Simulation summary

* α-cristobalite SiO2(101) with 4.9 single silanols per nm², reaction O-H* + CoCp2 → O-Co(C5H5)* + CpH (first ligand exchange), 1.63 nm² cell: r²SCAN+rVV10 (remark: its electronic state is in doubt) length of the new Co-O bond in the product 1.82 Å